First-principles data

RPBE//rev-vdW-DF2 predicts that the reaction RuCl2(CO)3(g) + 1/2 N2H4(g) → Ru(s) + 3 CO(g) + 1/2 N2(g) + 2 HCl(g) (remark: this method missed its lab check, putting depositions too far uphill) has an electronic reaction energy of 1.86 eV, a reaction free energy with each gas at 1 bar (200 °C) of -1.14 eV, a reaction free energy with each gas at 1 bar (300 °C) of -1.68 eV and a reaction free energy with each gas at 1 bar (400 °C) of -2.21 eV.
HSE06 predicts that monoclinic (P21/c) HfO2 with Zr on 75% of the cation sites, with the dopants filling adjacent cation planes in turn, normal to the polar phase's b axis (stress-free, Zr24Hf8O64 cell) (remark: not checked against measurements) has a mean optical permittivity of 4.45.
r²SCAN gives an O atom (bonded to 1 Ga and 3 Zn; 3.71 Å from the defect) at interstitial H (charge -1; as a hydroxyl; nearest metals Zn at 2.4 Å, Zn at 2.5 Å, Ga at 2.5 Å, Ga at 2.8 Å and In at 3.2 Å) in amorphous In-Ga-Zn-O (In:Ga:Zn = 1:1:4) (remark: not checked against measurements; a learned potential made the glass; it may ionize in a larger cell; metals trap two of the electrons, and in HSE06 such forms are almost never as stable as charge +1; includes a lasting rearrangement of the glass; without the cell's charged background, about 0.2 eV higher per unit of positive charge; with the core hole its sign may differ) an initial-state O 1s binding-energy shift (relative to its element's mean in the defect-free film) of -0.04 eV and an initial-state O 1s binding-energy shift (relative to the same atom without the defect) of 0.05 eV.
HSE06 on r2SCAN geometries predicts that an O atom (bonded to 4 In at 2.15 to 2.36 Å) in amorphous In-Ga-Zn-O (In:Ga:Zn = 4:2:3) (non-defective cell, melt-quench realization 5) (remark: such values missed their lab check; a learned potential made the glass) has a quadrupole coupling C_Q of ¹⁷O of 2.83 MHz.
TASK on r2SCAN geometries gives SnO2 (P42/mnm) heavily doped with Nb to 1.7×10²¹ cm⁻³ (6.25% substitution of Sn) (periodic neutral impurities, r2SCAN lattice of the undoped host, spin-orbit coupling neglected) (remark: the same calculation in HSE06 missed its lab check; dopant states pin the Fermi level, so the carrier count is an estimate) a computed change in the band gap on doping (between the host-like band edges) of 0.222 eV.
ωB97M-V//ωB97X-D3(BJ) gives the gas-phase ion-pair formation e⁻ + TaHF → TaF⁺ + H⁻ + e⁻ (remark: not checked against measurements; a ground state's spin is unsure) a thermochemical threshold energy at 0 K of 9.66 eV.
B2GP-PLYP-D3(BJ)//ωB97X-D3(BJ) predicts that the gas-phase ion-pair formation e⁻ + Al(acac)2 → Al(acac)⁺ + acac⁻ + e⁻ (acac: acetylacetonato) (remark: not checked against measurements) has a thermochemical threshold energy at 0 K of 8.68 eV.
harmonic transition-state theory on optB88-vdW//rev-vdW-DF2 predicts that the reaction Ir(MeCp)(chd)* + O* → Ir(MeCp)* + cyclo[CH(O)CHCH2CH2CHCH]* on Ir(211) (chd: 1,3-cyclohexadiene) (remark: the same calculation in rev-vdW-DF2 missed its lab check on barriers; a much lower path may exist; only an estimate, as no saddle converged) has a log10 of the forward rate constant in s⁻¹ (200 °C, per site at unit coverages) of -16.3, a log10 of the forward rate constant in s⁻¹ (300 °C, per site at unit coverages) of -11.1, a log10 of the forward rate constant in s⁻¹ (400 °C, per site at unit coverages) of -7.5 and a log10 of the backward rate constant in s⁻¹ (300 °C, per site at unit coverages) of -10.6.
ωB97M-V//r2SCAN+rVV10 predicts that SiMe3(OH) adsorbed on fluorinated α-Al2O3(0001), with 15.3 bridging F per nm² (0.73 intact molecules per nm²) (remark: not checked against measurements) has an adsorption energy (negative if bound) of -0.39 eV.
r2SCAN+rVV10 predicts that the reaction NH3(g) → NH2* + H* (dissociative adsorption; NH2 goes to the Ga rest atom and H to the Ga adatom) at an adatom and the nearest rest atom (bare Ga and bare Ga) on clean GaN(0001)-(2×2) surface with Ga adatoms (in-plane supercell area 1.05 nm²) (remark: this method missed its lab check on barriers) has an activation barrier (from the adsorbed state) of 1.23 eV, a transition-state energy (relative to the separated reactants) of -0.62 eV and a reverse barrier of 0.75 eV.
transition-state theory on ωB97M(2)//PBE0-D3(BJ) gives the gas-phase reaction AlCl2(NHEt) → AlHCl2 + HN=CHMe (remark: not checked against measurements; the saddle lies below the separated products) a log10 of the high-pressure rate constant in s⁻¹ (200 °C) of -3.9, a log10 of the high-pressure rate constant in s⁻¹ (300 °C) of -1.0 and a log10 of the high-pressure rate constant in s⁻¹ (400 °C) of 1.1.
transition-state theory on r2SCAN+rVV10 gives the reaction O-H* + HfCl4 → O-HfCl3* + HCl at a full inhibitor layer of (dimethylamino)trimethylsilane (bound by SiMe3(NMe2) + H* → SiC3H9* + C2H7N; 3.9 per nm²) on a-Ta2O5 with a surface OH coverage of 4.7 per nm² (supercell area 1.27 nm², p_gas = 10 Pa) (remark: not checked against measurements; a higher saddle may lie on the way; an unconfirmed saddle; one patch of a glass that a learned potential made; the slab has a lower form; with estimated vibrations) a log10 of the net rate per site in s⁻¹, ignoring competing reactions (150 °C) of -29.2, a log10 of the net rate per site in s⁻¹, ignoring competing reactions (250 °C) of -23.7 and a log10 of the net rate per site in s⁻¹, ignoring competing reactions (350 °C) of -20.0.
scalar-relativistic PBE0 gives the isolated neutral Ca–Mn diatomic system (pair energy minus the sum of the isolated-atom energies, lowest state found) (remark: not checked against measurements) an interaction energy (1.1 Å apart) of 42.10 eV, an interaction energy (1.2 Å apart) of 27.10 eV, an interaction energy (1.3 Å apart) of 17.59 eV, an interaction energy (1.4 Å apart) of 11.55 eV, an interaction energy (1.5 Å apart) of 7.614 eV and an interaction energy (1.6 Å apart) of 5.259 eV.
ωB97M-V//ωB97X-D3(BJ) gives the gas-phase abstraction Pt(CH3)2(cod) + CH3 → Pt(CH2)(CH3)(cod) + CH4 (cod: 1,5-cyclooctadiene) (remark: this method missed its lab check on activation energies) an activation enthalpy at 298 K (from separated reactants, doublet path) of 43.2 kJ/mol.
rev-vdW-DF2 with spin-orbit coupling predicts that a MoS2/MoS2/WS2 trilayer (bottom to top) with AbA BaB AcA stacking (site letters run upward, cations lowercase and anions uppercase, layers constrained to equal in-plane lattice constants) (remark: not checked against measurements) has a share of the conduction band minimum on layer 2 from the bottom of 58 % and a share of the conduction band minimum on layer 3 from the bottom of 9 %.
HSE06 predicts that interstitial W in 4H-SiC (P63mc) (in its lowest form at each charge) (remark: not checked against measurements) has a change in formation energy at a hydrostatic volume change of -1.5% (charge 0) of 325 meV, a change in formation energy at a hydrostatic volume change of +1.5% (charge 0) of -311 meV, a change in formation energy at -2% biaxial strain in the (001) plane (charge 0) of 1167 meV, a change in formation energy at +2% biaxial strain in the (001) plane (charge 0) of -1088 meV, a change in formation energy at -1% strain under uniaxial stress along [100] in the most favourable orientation (charge 0) of 222 meV and a change in formation energy at +1% strain under uniaxial stress along [100] in the most favourable orientation (charge 0) of -223 meV.
PBEsol predicts that Ga-doped layered hexagonal Al0.75Sc0.25N (8.33% of cation sites, layers held flat) (in-plane lattice fixed to that of wurtzite (0001) at -1% biaxial strain, one Al32Sc12Ga4N48 special quasirandom structure) (remark: the same calculation in HSE06 missed its lab check) has a computed band gap (counting any defect levels) of 1.73 eV.
HSE06 gives polar orthorhombic (Pca21) ZrO2 with Ge on 9.38% of the cation sites (stress-free, one quasi-random Zr29Ge3O64 cell) (remark: the polar phase is strongly distorted) a mean static permittivity (at fixed strain) of 31.8, a static permittivity along the long axis a (at fixed strain) of 20.1, a static permittivity along b (at fixed strain) of 34.1 and a static permittivity along the polar axis c (at fixed strain) of 41.1.
ωB97M-V/SMD//B3LYP-D4 with no outer waters predicts that the aqueous [PO(OH)3] complex (tetrahedral, S = 0) has an intrinsic atomic orbital charge on P of 2.28 e, a mean intrinsic atomic orbital charge per hydroxide ligand of -0.40 e, an intrinsic atomic orbital charge on the oxo ligand of -1.07 e and an intrinsic atomic orbital charge on the most positive H of 0.447 e.
B3LYP-D4/C-PCM predicts that the third transition state in the aqueous cleavage of the B-O bond of B(OH)2-OPO(OH)2 (a cluster model of borophosphosilicate glass) by OH⁻ (3 further explicit waters, etchant at 1 mol/L, associative path; at this point: B-O breaks) has a B-O distance (bond to the leaving group) of 1.973 Å and a magnitude of the imaginary frequency of 236 cm-1.
RPBE gives Rh (Fm-3m) (in compression along [111], other stresses relaxed) a true compressive stress (at 0.8% compressive strain) of 3.46 GPa, a true compressive stress (at 2% compressive strain) of 8.99 GPa, a true compressive stress (at 4% compressive strain) of 19.1 GPa, a true compressive stress (at 6% compressive strain) of 30.1 GPa, a true compressive stress (at 8% compressive strain) of 41.2 GPa and a true compressive stress (at 10% compressive strain) of 51.9 GPa.
PBE0-D3(BJ)//ωB97X-D3(BJ) gives the gas-phase dissociative ionization e⁻ + InH(OEt) → InH + OEt⁺ (rearranged) + 2 e⁻ (remark: not checked against measurements) a thermochemical threshold energy at 0 K of 8.13 eV.
RPBE//rev-vdW-DF2 predicts that CH3CH2CH2N(CH3)CH3 on Al-terminated θ-CuAl2(001) (remark: the same calculation in rev-vdW-DF2 missed its lab check) has an adsorption energy (negative if bound) of -0.07 eV and a formation energy (against CH4(g), NH3(g) and H2(g)) of 4.69 eV.
PBE0-D3(BJ) gives the gas-phase reaction Zr(MeCp)(NEt2)3 → Zr(MeCp)(NEt2)2 + NEt2 a Zr-N distance to the leaving ligand in the reactant of 2.079 Å, a total Wiberg-Mayer bond order to the leaving ligand of 0.89, a relaxed force constant of the bond that breaks of 251 N/m, a Bader charge on the leaving ligand in the reactant of -0.61 e and an electronic dissociation energy to unrelaxed fragments of 384 kJ/mol.
LDA predicts that polar orthorhombic (Pca21) ZrO2 with Sn on 25% of the cation sites (stress-free, one quasi-random Zr24Sn8O64 cell, single domain, axis 1 the long one and 3 along the polarization as counted from fluorite) (remark: not checked against measurements) has a piezoelectric constant e33 of -2.76 C/m², a piezoelectric constant e31 of -3.35 C/m², a piezoelectric constant e32 of -2.33 C/m², a piezoelectric constant e15 of -0.46 C/m² and a piezoelectric constant e24 of 0.39 C/m².
PBEsol predicts that orthorhombic Ta5B6 (Cmmm, No. 65) (r²SCAN geometry, a < c < b setting) has a product ρλ of resistivity and mean free path (constant mean free path, along a) of 11.7 ×10⁻¹⁶ Ω m², a product ρλ of resistivity and mean free path (constant mean free path, along b) of 12.8 ×10⁻¹⁶ Ω m², a product ρλ of resistivity and mean free path (constant mean free path, along c) of 13.7 ×10⁻¹⁶ Ω m² and a product ρλ of resistivity and mean free path (constant mean free path, from the conductivity's mean over directions) of 12.7 ×10⁻¹⁶ Ω m².
PBE0-D3(BJ) gives the gas-phase reaction Ti(GeH3)(NMe2)3 → Ti(NMe2)3 + GeH3 (remark: not checked against measurements) a bond dissociation enthalpy at 298 K of 238.0 kJ/mol and a reaction entropy at 298 K and 1 bar of 169 J/(mol K).
TASK on r2SCAN geometries predicts that heavily lanthanum-doped ZnO (P63mc, 6.25% of the zinc replaced, 2.6×10²¹ dopant atoms/cm³) (periodic neutral impurities, r2SCAN lattice of the undoped host, spin-orbit coupling neglected) (remark: the same calculation in HSE06 missed its lab check; the Fermi level is uncertain) has a Fermi level above the valence band edge of 3.632 eV and a rise of the absorption edge of 1.801 eV.
PBEsol on HSE06 geometries gives an O dopant on a P site (O_P) in 3C-GaP (spin-1/2 defect with charge 0 in a roughly C_3v configuration) a net spin on all the Ga atoms of 0.57 electrons, a net spin on all the O atoms of 0.10 electrons and a net spin on all the P atoms of 0.33 electrons.
PBE0-D3(BJ)//ωB97X-D3(BJ) predicts that the gas-phase dissociation AlMe2Cl → AlMeCl + CH3 (remark: not checked against measurements) has a bond dissociation energy at 0 K of 3.39 eV.
r2SCAN+rVV10 with spin–orbit coupling predicts that adsorbed Ti atom (Ti_ad) on free-standing monolayer 1T-PtS2 (remark: depends on the cell's size; the same atoms are lower as another defect; such values missed their lab check) has a transition level above valence band (0/-1) of 2.59 eV, a transition level below conduction band (0/-1) of -0.57 eV and a transition level relative to the vacuum level (0/-1) of -4.01 eV.
r2SCAN+rVV10 predicts that a shorted capacitor of wurtzite GaN (0001) between Nb-ended NbN(111) electrodes (8 cation planes thick, rock-salt NbN strained to fit the film, single domain, planes counted from the interface that the polarization points away from) (remark: not checked against measurements; an interface reacted) has a mean cation Bader charge in cation plane 7 of 1.35 e and a mean cation Bader charge in cation plane 8 of 0.27 e.